First-principles data

Compound, Symmetry, System, Method, Remark, Result
Ti2Co7, Fmmm, -, PBEsol, -, net magnetic moment μ 0.81 μ_B/atom
tetragonal Pt4S, "P-421c, No. 114", -, LDA, doubtful: it includes the strain energy of another functional's geometry, heat of formation 0.06 eV per atom
tetragonal W5As4, "I4/m, No. 87", at the lattice parameters of W5P4, TASK, -, average DOS within approximately ±0.2 eV of the Fermi level 0.306 states/eV per atom
orthorhombic NaHg2GaS4, "Ama2, No. 40", -, GW (G₀W₀@HSE06), -, calculated electronic band gap 1.70 eV
SrCu2GeSe4, P3221, -, MACE-MPA-0+D3(BJ) (machine-learned potential), -, mean atomic volume 23.3 Å3/atom
tetragonal Al3BiTe2, "I4/mmm, No. 139", -, MACE-MPA-0 (machine-learned potential), -, heat of formation -0.10 eV per atom
tetragonal MnSnGe, "I4mm, No. 107", -, r2SCAN, -, net magnetic moment μ 1.02 μ_B/atom
tetragonal SrTiNiAs2, "I-4m2, No. 119", -, PBEsol, -, average DOS within approximately ±0.2 eV of the Fermi level 0.231 states/eV per atom